PET-OMAD-S (machine-learned potential) run on InAl3PAs3 (R3m) finished: ΔH_f = -0.4 eV atom⁻¹
rVV10 run on Ge2Sb4STe7 (Pm) finished: ΔH_f = -0.1 eV atom⁻¹
HSE06 run on Ga₅CoIr₆ (Immm, #71) (remark: doubtful: it includes the strain energy of another functional's geometry) finished: ΔH_f = -0.6 eV atom⁻¹
r²SCAN run on CsBeCl3 (C2/m) finished: ΔH_f = -2.0 eV atom⁻¹
PET-OMAD-S (machine-learned potential) run on B₈P₂As₂BiSb₃ (Pm, #6) finished: ΔH_f = 0.2 eV atom⁻¹
r2SCAN+D3(BJ) run on Mg5Y (P4/mmm) finished: ΔH_f = -0.1 eV atom⁻¹
PET-OMat-S (machine-learned potential) run on BiPTe₃ (C2/m, #12) (remark: doubtful: it includes the strain energy of another functional's geometry) finished: ΔH_f = 0.0 eV atom⁻¹
MACE-MPA-0 (machine-learned potential) run on Al₂CoTi (R3m, #160) finished: ΔH_f = -0.2 eV atom⁻¹
HSE06 run on MoRu6Al5 (Immm) (remark: doubtful: it includes the strain energy of another functional's geometry) finished: ΔH_f = -0.8 eV atom⁻¹
HSE06 run on CoCrTi₂ (P4/mmm, #123) (remark: doubtful: it includes the strain energy of another functional's geometry) finished: ΔH_f = 0.2 eV atom⁻¹
MS0 run on Mn₂PbI₆ (C2/m, #12) (remark: doubtful: it includes the strain energy of another functional's geometry) finished: ΔH_f = -0.8 eV atom⁻¹
r2SCAN+rVV10 run on Ni₆Co₆W₂NbTa (Imm2, #44) (remark: doubtful: it includes the strain energy of another functional's geometry) finished: ΔH_f = -0.1 eV atom⁻¹
HSE06 run on CoTa₄P (P4/mcc, #124) (remark: doubtful: it includes the strain energy of another functional's geometry) finished: ΔH_f = -0.5 eV atom⁻¹
r²SCAN run on Mg₈CaSrGe₆ (I4/mmm, #139) finished: ΔH_f = -0.4 eV atom⁻¹
r²SCAN run on Au₅La₄Ca (P4/mmm, #123) finished: ΔH_f = -0.8 eV atom⁻¹
SevenNet-0 (machine-learned potential) run on Zn₃CuCdMgO₆ (P3, #143) finished: ΔH_f = -1.4 eV atom⁻¹